{"formula": "F9PbTa", "sg": "C2/c", "xc": "optB86b-vdW", "energy above competing phases [meV/atom]": 31}
{"formula": "RuSiTh", "sg": "P4/nmm", "xc": "DFT-PBE", "energy above competing phases [meV/atom]": 4}
{"formula": "AgCl6KPt", "sg": "R3", "xc": "r²SCAN+rVV10", "energy above competing phases [meV/atom]": 35}
{"formula": "AlCu3Ga4", "sg": "R-3m", "xc": "DFT-r2SCAN", "energy above competing phases [meV/atom]": 23}
{"formula": "GdOSe", "sg": "I4/mmm", "xc": "DFT-r2SCAN", "energy above competing phases [meV/atom]": 44}
{"formula": "FN3Ta2", "sg": "C2/m", "xc": "DFT-r2SCAN", "energy above competing phases [meV/atom]": 26}
{"formula": "AlBaPd", "sg": "P4/nmm", "xc": "DFT-r2SCAN", "energy above competing phases [meV/atom]": 29, "states at Fermi level [per eV per atom]": 0.77}
{"formula": "Pt2Ga2Ge", "sg": "P63/mmc", "xc": "DFT-r2SCAN", "energy above competing phases [meV/atom]": 16, "states at Fermi level [per eV per atom]": 0.24}
{"formula": "KCaBi2O6", "sg": "Pmc21", "xc": "DFT-r2SCAN", "energy above competing phases [meV/atom]": 16, "states at Fermi level [per eV per atom]": 0.11}
{"formula": "LaLiSb", "sg": "F-43m", "xc": "DFT-r2SCAN", "energy above competing phases [meV/atom]": 213, "states at Fermi level [per eV per atom]": 0.48}
{"formula": "BLiO4Si", "sg": "Pc", "xc": "DFT-r2SCAN", "energy above competing phases [meV/atom]": -4}
{"formula": "CaCeBi2O6", "sg": "Pm", "xc": "DFT-r2SCAN", "energy above competing phases [meV/atom]": 69}
{"formula": "sodium hexafluoroplumbate(IV)", "sg": "Immm", "xc": "r²SCAN+rVV10", "energy above competing phases [meV/atom]": 10}
{"formula": "GeNiPr", "sg": "P4/nmm", "xc": "DFT-r2SCAN", "energy above competing phases [meV/atom]": 43, "states at Fermi level [per eV per atom]": 0.81}
{"formula": "As2O6Pb", "sg": "P63/mcm", "xc": "DFT-r2SCAN", "energy above competing phases [meV/atom]": -67}
{"formula": "AsNiSi3", "sg": "P-3m1", "xc": "DFT-r2SCAN", "energy above competing phases [meV/atom]": 30, "states at Fermi level [per eV per atom]": 0.12}